DFT results

r2SCAN+rVV10 gives a shorted capacitor of polar (Pca21) Hf0.5Zr0.5O2 (111) between Pt(111) electrodes (6 cation planes thick, ordered alloy, fcc Pt strained to fit the film, abrupt single-domain model, polarization counted from cubic fluorite, with 1/2 O removed and 1/2 N added for each outermost cation at its top interface, polarized toward the top interface) (remark: the same calculation in HSE06 missed its lab check; an electrode reconstructed) an electron Schottky barrier height with polarization pointing away from the interface of 2.37 eV, a φ_Bn at the interface where P points from the film into the electrode of 2.18 eV, a Φ_p (P pointing away from the interface) of 2.22 eV and a hole barrier height for polarization directed toward the interface of 2.42 eV.
r2SCAN+rVV10 predicts that the short-circuited VN(111)/wz-Al0.86B0.14N(0001)/VN(111) heterostructure with each electrode terminated by its V plane (8 cation planes thick, ordered alloy with zigzag chains of the rarer cation, rock-salt VN strained to fit the film, single domain) (remark: the same calculation in HSE06 missed its lab check; an interface reacted; sensitive to spin) has an electron Schottky barrier height with polarization pointing away from the interface of 2.16 eV, a φ_Bn at the interface where P points from the film into the electrode of 2.44 eV, a Φ_p (P pointing away from the interface) of 2.95 eV and a hole barrier height for polarization directed toward the interface of 2.67 eV.
r2SCAN+rVV10 predicts that a shorted capacitor of wurtzite Al0.67Sc0.33N (0001) between Pt(111) electrodes (8 cation planes thick, ordered alloy with zigzag chains of the rarer cation, fcc Pt strained to fit the film, abrupt single-domain model, with 1 N removed and 1 O added for each outermost cation at its top interface, polarized away from the top interface) (remark: the same calculation in HSE06 missed its lab check) has an electron Schottky barrier height with polarization pointing away from the interface of 1.80 eV, a φ_Bn at the interface where P points from the film into the electrode of 2.20 eV, a Φ_p (P pointing away from the interface) of 1.58 eV and a hole barrier height for polarization directed toward the interface of 1.18 eV.
PBEsol with a finer k-mesh on r2SCAN+rVV10 geometries gives a shorted PbZr0.5Ti0.5O3-based FeCAP (P4mm phase, (001) orientation) with Cr(001) electrodes (16 cation planes thick, ending in (Zr,Ti)O2 below and PbO above, ordered alloy, bcc Cr strained to fit the film, abrupt single-domain model, polarized toward the top interface) (remark: the same calculation in HSE06 missed its lab check; sensitive to spin; a band edge may be pinned at the Fermi level) an electron Schottky barrier height with polarization pointing away from the interface of 0.36 eV, a φ_Bn at the interface where P points from the film into the electrode of 0.26 eV, a Φ_p (P pointing away from the interface) of 2.04 eV and a hole barrier height for polarization directed toward the interface of 2.13 eV.